Calculated properties

crystal	space group	system	functional	remark	⁷Li A-tensor eigenvalue with the smallest absolute value [MHz]	intermediate-magnitude principal value of the ⁷Li hyperfine tensor [MHz]	largest-magnitude principal component of the ⁷Li HFC tensor [MHz]
bixbyite diindium trioxide	Ia-3, No. 206	substitutional Li impurity at the In site, charge -1, spin 1/2, on the In site with 6 O at a mean 2.19 Å, about C1 symmetry, nucleus: Li with 3 O at 1.92 to 2.33 Å, part of the defect, 2.78 Å from the atom with the most spin	DFT-HSE06	this charge is never the stable one	0.98	-3.04	-3.21
InGaZnO4	P2/m	Li on Zn's site next to N on O's site, Ga and Zn ordered in rows, charge -1, spin 1/2, on the O site with 2 Ga and 2 Zn at a mean 2.03 Å, about Cs symmetry, nucleus: Li with 4 O at 1.89 to 2.03 Å, part of the defect, 2.57 Å from the atom with the most spin	DFT-HSE06	-	-2.78	-2.88	3.31